DFT results

Task: estimate the r2SCAN+rVV10 result for K(110) on N-ended Ta$_{2}$N(0001).
Answer: work of separation 1.05 J/m², work of adhesion (at most twice the metal's surface energy) 0.26 J/m², contact angle 0 degrees and spacing 2.19 Å

Q: What does r2SCAN+rVV10 give for P-3m1 HfTe2(0001) on I4/mmm NbPd3(101)?
A: The work of separation is 1.77 J/m², the shortest distance across is 2.67 Å and the contact potential is 1.27 eV.

Task: estimate the r2SCAN+rVV10 result for cubic CdS(110)/rhombohedral KPrS$_{2}$(10$\bar{1}$4).
Answer: work of separation 0.68 J/m², shortest distance across 2.63 Å and interface dipole 1.77 eV

Q: What does r2SCAN+rVV10 give for tetragonal YSi$_{2}$(001)/hexagonal CuScO$_{2}$(11$\bar{2}$0) (remark: this method failed a lab check: work of separation)?
A: The work of separation is 1.03 J/m².

Task: estimate the r2SCAN+rVV10 result for rhombohedral Sb$_{2}$Te$_{2}$Se(0001)/rhombohedral MgTiO$_{3}$(0001).
Answer: work of separation 0.38 J/m², shortest distance across 3.06 Å and interface dipole -0.25 eV

Task: estimate the r2SCAN+rVV10 result for hexagonal LaZn$_{5}$(0001)/fcc Pt(111).
Answer: work of separation 4.44 J/m², shortest distance across 2.54 Å and contact potential -1.40 eV

Q: What does r2SCAN+rVV10 give for tetragonal BaSrTi$_{2}$O$_{6}$(100) [perovskite (110)]/monoclinic Ga$_{2}$Se$_{3}$(010)?
A: The work of separation is 0.74 J/m², the shortest distance across is 1.90 Å and the interface dipole is -1.43 eV.

Q: What does r2SCAN+rVV10 give for Pm-3m VIr3(100) on I-42m Cu2ZnSiTe4(001) (remark: this method failed a lab check: work of separation)?
A: The work of separation is 2.65 J/m².

Q: What does r2SCAN+rVV10 give for cubic MgAu(110)/cubic CrN(100) (remark: this method failed a lab check: work of separation)?
A: The work of separation is 1.34 J/m².

Task: estimate the r2SCAN+rVV10 result for NiAl(110) on KTaO$_{3}$(110) (remark: this method failed its lab check).
Answer: work of separation 1.02 J/m², work of adhesion (at most twice the metal's surface energy) 1.02 J/m² and contact angle 119 degrees

Q: What does r2SCAN+rVV10 give for monoclinic InTaO$_{4}$(010)/ferroelectric orthorhombic HfO$_{2}$(100)?
A: The work of separation is 2.67 J/m², the shortest distance across is 2.14 Å and the interface dipole is -0.81 eV.

Task: estimate the r2SCAN+rVV10 result for Pt(001) on HfSiO4(100) (zircon structure) (remark: this method failed a lab check: a work of adhesion's change between two substrates).
Answer: work of separation 1.08 J/m², work of adhesion (at most twice the metal's surface energy) 1.08 J/m² and contact angle 125 degrees

Q: What does r2SCAN+rVV10 give for scheelite-type SrZnF$_{4}$(001)/tetragonal AlInP$_{2}$(001) [zincblende (100)]?
A: The work of separation is 0.91 J/m², the shortest distance across is 2.26 Å and the interface dipole is -1.36 eV.

Task: estimate the r2SCAN+rVV10 result for paraelectric BaAl$_{2}$O$_{4}$(0001)/MoSi2-type OsAl$_{2}$(101).
Answer: work of separation 2.41 J/m², shortest distance across 1.82 Å and interface dipole -1.24 eV

Task: estimate the r2SCAN+rVV10 result for orthorhombic PtO$_{2}$(110)/cubic CuCl(110).
Answer: work of separation 1.17 J/m², shortest distance across 1.86 Å and interface dipole 2.35 eV

Q: What does r2SCAN+rVV10 give for Ag(111) on CaO(001) (remark: this method failed a lab check: a work of adhesion's change between two substrates)?
A: The work of separation is 0.74 J/m², the work of adhesion (at most twice the metal's surface energy) is 0.74 J/m² and the contact angle is 114 degrees.

Q: What does r2SCAN+rVV10 give for rhombohedral Bi$_{4}$Te$_{3}$(10$\bar{1}$4)/cubic AlSb(111)B?
A: The work of separation is 0.76 J/m², the shortest distance across is 2.62 Å and the interface dipole is -0.35 eV.

Q: What does r2SCAN+rVV10 give for C2/m Hf2Te(100) on Pm-3n Nb3Pt(110)?
A: The work of separation is 2.97 J/m², the shortest distance across is 2.80 Å and the contact potential is -0.02 eV.

Q: What does r2SCAN+rVV10 give for cubic AcH$_{2}$(110)/monoclinic CuAl(001)?
A: The work of separation is 2.52 J/m², the shortest distance across is 1.65 Å and the contact potential is -2.71 eV.

Task: estimate the r2SCAN+rVV10 result for cubic ZrIr$_{3}$(111)/hexagonal perovskite Ba$_{5}$Ta$_{4}$O$_{15}$(0001) (remark: this method failed a lab check: work of separation).
Answer: work of separation 1.28 J/m²

Task: estimate the r2SCAN+rVV10 result for monoclinic NbAs$_{2}$(20$\bar{1}$)/rhombohedral GeSb$_{2}$Te$_{4}$(0001) (remark: this method failed a lab check: work of separation).
Answer: work of separation 0.43 J/m²

Q: What does r2SCAN+rVV10 give for tetragonal MoO$_{2}$(001)/B1 KI(100) (remark: this method failed a lab check: work of separation)?
A: The work of separation is 0.71 J/m².

Q: What does r2SCAN+rVV10 give for tetragonal Sn(110)/tetragonal LaOBr(001) (remark: this method failed a lab check: work of separation)?
A: The work of separation is 0.33 J/m².

Task: estimate the r2SCAN+rVV10 result for α-Pt$_{2}$Si(112)/cubic LaCd(110).
Answer: work of separation 3.51 J/m², shortest distance across 2.94 Å and contact potential 2.06 eV